{"compound": "clean (100)-oriented MgO surface", "system": "F atom (bonded to Mg of the surface) of reacted CF2 (split into CO (with O from the slab, on Mg) and 2 × F (on Mg)), coverage 0.71 per nm²", "method": "r2SCAN+rVV10", "remark": "other products may be lower", "bond length F-Mg (to the surface) [Å]": 1.87, "height above the adsorbate-free surface's top heavy atom [Å]": 2.0}